Calculated properties

GaIn3P3As (space group Pm) (-2.25% biaxial strain in the (001) plane) was studied in TM (remark: doubtful: the cell isn't fully relaxed), where its energy relative to the unstrained cell equals 10.21 meV/atom and its mean in-plane stress, positive in tension equals -2.943 GPa. Within DFT (LDA), Ga2SeTe2 (space group Imm2) (+3% biaxial strain in the (001) plane, other dimensions held) is found to have an energy relative to the unstrained cell of 12.10 meV/atom and a mean in-plane stress, positive in tension of 2.317 GPa. Within SevenNet-l3i5 (machine-learned potential), InCu2Rh (space group P4/mmm) (+2.4% uniaxial strain along [001]) is found to have an energy relative to the unstrained cell of 1.727 meV/atom and a uniaxial stress, positive in tension of 1.614 GPa. NbIr3 (space group Pm-3m) (+3% uniaxial strain along [111]) was studied in PET-OMAD-S (machine-learned potential), where its energy relative to the unstrained cell equals 21.73 meV/atom and its uniaxial stress, positive in tension equals 15.45 GPa. Within DFT-PBEsol, lithium fluoride (LiF) (space group Fm-3m) (+0.8% biaxial strain in the (110) plane) is found to have an energy relative to the unstrained cell of 0.174 meV/atom and a mean in-plane stress, positive in tension of 1.321 GPa. Within rVV10, SbSeCl (space group C2/m) (+3% biaxial strain in the (100) plane) is found to have an energy relative to the unstrained cell of 6.414 meV/atom and a mean in-plane stress, positive in tension of 1.171 GPa. Within MACE-MPA-0 (machine-learned potential), Si6GeC5 (space group P31m) (+4.5% shear strain between [1-100] and [0001]) is found to have an energy relative to the unstrained cell of 6.126 meV/atom and a shear stress of 3.570 GPa. Within MS-B86bl, TiSiO4 (space group I-4) (+1.5% biaxial strain in the (001) plane) is found to have an energy relative to the unstrained cell of 2.316 meV/atom and a mean in-plane stress, positive in tension of 1.280 GPa. Within MACE-MPA-0 (machine-learned potential), Ba3Zr2PbO9 (space group P-3m1) (-2.25% biaxial strain in the (0001) plane) is found to have an energy relative to the unstrained cell of 12.37 meV/atom and a mean in-plane stress, positive in tension of -5.726 GPa. Al2GaP3 (space group I-4m2) (-1.2% uniaxial strain along [001]) was studied in GFN1-xTB (tight binding), where its energy relative to the unstrained cell equals 0.638 meV/atom and its uniaxial stress, positive in tension equals -0.777 GPa. TlPF6 (space group R-3m) (+1.6% biaxial strain in the (0001) plane) was studied in DFT-PBEsol, where its energy relative to the unstrained cell equals 0.665 meV/atom and its mean in-plane stress, positive in tension equals 0.419 GPa. Mg2SSe (space group P-4m2) (+2.4% uniaxial strain along [001], other dimensions held) was studied in DFT-PBEsol, where its energy relative to the unstrained cell equals 2.707 meV/atom and its uniaxial stress, positive in tension equals 1.506 GPa. Pt2B (space group P63/mmc) (+2.25% biaxial strain in the (0001) plane) was studied in HISS+SOC (remark: doubtful), where its energy relative to the unstrained cell equals 13.26 meV/atom. Ba4Ge3O10 (space group I4/mmm) (+1.5% uniaxial strain along [110]) was studied in DFT-PBEsol, where its energy relative to the unstrained cell equals 2.193 meV/atom and its uniaxial stress, positive in tension equals 3.553 GPa. Within DFT (LDA), Li2GeSe3 (space group Imm2) (+2% biaxial strain in the (001) plane) is found to have an energy relative to the unstrained cell of 2.158 meV/atom and a mean in-plane stress, positive in tension of 0.824 GPa. silicon diselenide (SiSe2) (space group I-42d) (+2.4% biaxial strain in the (001) plane) was studied in OFR2, where its energy relative to the unstrained cell equals 1.550 meV/atom and its mean in-plane stress, positive in tension equals 0.469 GPa. AlBAs2 (space group P-4m2) (+1.6% uniaxial strain along [001]) was studied in MS2, where its energy relative to the unstrained cell equals 2.390 meV/atom and its uniaxial stress, positive in tension equals 2.691 GPa. Within DFT-r2SCAN, wurtzite BeO (space group P63mc) (+2% uniaxial strain along [1-100]) is found to have an energy relative to the unstrained cell of 3.509 meV/atom and a uniaxial stress, positive in tension of 8.177 GPa. CdMgS2 (space group R3m) (+0.75% biaxial strain in the (0001) plane) was studied in PBEsol+D3(BJ), where its energy relative to the unstrained cell equals 0.754 meV/atom and its mean in-plane stress, positive in tension equals 0.719 GPa. Within SevenNet-0+D3(BJ) (machine-learned potential), Cd2Cs2SSe2 (space group C2/m) (+2% biaxial strain in the (100) plane) is found to have an energy relative to the unstrained cell of 2.729 meV/atom and a mean in-plane stress, positive in tension of 0.631 GPa. Within GFN1-xTB (tight binding), SnSi7 (space group Amm2) (+2.25% uniaxial strain along [001], other dimensions held) is found to have an energy relative to the unstrained cell of 4.185 meV/atom and a uniaxial stress, positive in tension of 2.549 GPa. Within DFT-r2SCAN, Sr4SiGeO8 (space group F222) (+1.5% shear strain between [100] and [001]) is found to have an energy relative to the unstrained cell of 0.294 meV/atom and a shear stress of 0.403 GPa. ScAlO3 (space group P21/m) (+1.5% biaxial strain in the (100) plane) was studied in DFT-PBEsol, where its energy relative to the unstrained cell equals 3.938 meV/atom and its mean in-plane stress, positive in tension equals 3.538 GPa. InPS3Se (space group P1) (+3% uniaxial strain along [001], other dimensions held) was studied in N12, where its energy relative to the unstrained cell equals 1.724 meV/atom and its uniaxial stress, positive in tension equals 0.984 GPa. PdNiLaAs2 (space group I-4m2) (+1.5% biaxial strain in the (110) plane) was studied in MACE-MPA-0 (machine-learned potential), where its energy relative to the unstrained cell equals 2.725 meV/atom and its mean in-plane stress, positive in tension equals 1.546 GPa. Within rev-vdW-DF2, SnCdLi2Br6 (space group R3) (-1.5% biaxial strain in the (10-10) plane) is found to have an energy relative to the unstrained cell of 1.414 meV/atom and a mean in-plane stress, positive in tension of -0.548 GPa. CaHfGeO5 (space group C2/c) (+1% biaxial strain in the (001) plane) was studied in MACE-MPA-0 (machine-learned potential), where its energy relative to the unstrained cell equals 1.666 meV/atom and its mean in-plane stress, positive in tension equals 1.920 GPa. Within DFT-PBEsol, tellurium trioxide (TeO3) (space group R-3c) (-3% biaxial strain in the (0001) plane) is found to have an energy relative to the unstrained cell of 10.15 meV/atom. HfPt3S8 (space group P-3m1) (-3% biaxial strain in the (0001) plane) was studied in r²SCAN+D3(BJ), where its energy relative to the unstrained cell equals 24.36 meV/atom and its mean in-plane stress, positive in tension equals -6.731 GPa. Within optB86b-vdW, tetragonal PdO (space group P42/mmc) (+3% uniaxial strain along [001], other dimensions held) is found to have an energy relative to the unstrained cell of 10.69 meV/atom and a uniaxial stress, positive in tension of 9.284 GPa. SnC (space group P42/mnm) (+1% uniaxial strain along [001]) was studied in rev-vdW-DF2, where its energy relative to the unstrained cell equals 1.184 meV/atom and its uniaxial stress, positive in tension equals 2.276 GPa. Within mBEEF, Nb2Ba2O7 (space group C2/m) (-3% uniaxial strain along [010]) is found to have an energy relative to the unstrained cell of 1.568 meV/atom and a uniaxial stress, positive in tension of -0.727 GPa.